| formula | space group | system | functional | remark | result |
|---|---|---|---|---|---|
| TiZrN2 | P-6m2 | - | WC | - | density of electronic states g(E) within roughly 0.2 eV on either side of the Fermi level 0.262 states/eV per atom |
| Bi | P4/nmm | external pressure of 2 GPa | GGA-PBEsol | - | density of electronic states g(E) within roughly 0.2 eV on either side of the Fermi level 0.541 states/eV per atom |
| In4NP2Sb | P-4m2 | - | GGA-PBEsol | doubtful | density of electronic states g(E) within roughly 0.2 eV on either side of the Fermi level 0.087 states/eV per atom |
| CuS | P63mc | - | GGA-PBEsol | - | density of electronic states g(E) within roughly 0.2 eV on either side of the Fermi level 0.757 states/eV per atom |
| AuAg2In3 | Fmm2 | - | LAK | doubtful | density of electronic states g(E) within roughly 0.2 eV on either side of the Fermi level 0.286 states/eV per atom |
| Ti2PdNiSi4 | Pm | - | GGA-PBE | doubtful | density of electronic states g(E) within roughly 0.2 eV on either side of the Fermi level 0.327 states/eV per atom |
| MoReS4 | - | sheet, +0.8% biaxial strain in its plane | DFT-LDA | - | density of electronic states g(E) within roughly 0.2 eV on either side of the Fermi level 0.502 states/eV per atom; strain energy per atom 1.303 meV atom⁻¹; mean in-plane 2D stress (positive = tensile) 0.928 N/m |
| RhSn | P213 | uniaxial strain ε = +0.5% along [110] | r²SCAN | doubtful | density of electronic states g(E) within roughly 0.2 eV on either side of the Fermi level 0.229 states/eV per atom |